In2Ga2SeTe3 [Fmm2], +3% biaxial strain in the (100) plane; RPBE; direction-averaged hole mass m_h (harmonic mean) 0.545 mₑ; strain energy 6.353 meV per atom; avg. in-plane stress (+ = tension) 0.640 GPa
chalcopyrite-type ZnSnP2; LDA; direction-averaged hole mass m_h (harmonic mean) 0.148 mₑ
rhombohedral AlBNAs [R3m, #160]; LDA (remark: doubtful: the gap is so narrow that the bands may be inverted); direction-averaged hole mass m_h (harmonic mean) 0.320 mₑ
monoclinic Mg3Zn5SSe7 [Pm, #6], +3% biaxial strain in the (010) plane, other dimensions held; GGA-PBE; direction-averaged hole mass m_h (harmonic mean) 0.305 mₑ; strain energy 15.50 meV per atom; avg. in-plane stress (+ = tension) 3.308 GPa
Ba3HfF10 [Pmmm], on the lattice of Pb3HfF10; GGA-PBE (remark: doubtful); direction-averaged hole mass m_h (harmonic mean) 2.027 mₑ
orthorhombic MgCdHg2Se4 [Pmm2, #25]; r²SCAN; direction-averaged hole mass m_h (harmonic mean) 0.174 mₑ
Hf2ZrS6, sheet; GLLB-SC; direction-averaged hole mass m_h (harmonic mean) 0.299 mₑ
rhombohedral Li4AgCuP2 [R3m, #160]; GGA-PBEsol; direction-averaged hole mass m_h (harmonic mean) 0.188 mₑ
trigonal ScAlP2 [P3m1, #156]; LDA; direction-averaged hole mass m_h (harmonic mean) 2.276 mₑ; Voigt–Reuss–Hill shear modulus 16.02 GPa; Young's modulus E in the Hill approximation 44.92 GPa; C11 106.8 GPa; C12 56.78 GPa
tetragonal HfSnO4 [P-4m2, #115]; vdW-DF-C09; direction-averaged hole mass m_h (harmonic mean) 1.691 mₑ
Ge4STe3 [Pm], -1% uniaxial strain along [001]; rev-vdW-DF2 (remark: doubtful: the gap is so narrow that the bands may be inverted); direction-averaged hole mass m_h (harmonic mean) 0.114 mₑ
SiGe [Pm], -0.8% uniaxial strain along [010]; PW91 (remark: doubtful: the gap is so narrow that the bands may be inverted); direction-averaged hole mass m_h (harmonic mean) 0.141 mₑ